[DFT (LDA)] tetragonal Y2Sb(100) slab (space group P4/nmm, tetragonal), 11.0 Å film: work function = 3.5 eV
[DFT-PBEsol] Ag2SnSe3, thin (010)-oriented layer, about 13 Å thick ({110} on the underlying cubic axes), with S for the outermost Se: work function = 5.1 eV
[DFT (r2SCAN)] orthorhombic MgCoAs(110) slab (space group Pnma, orthorhombic), 8.4 Å film (remark: doubtful): work function = 3.9 eV
[HSE12] rhombohedral MgNi4P2(11-20) slab (space group R-3m, rhombohedral), 9.4 Å film: work function = 4.8 eV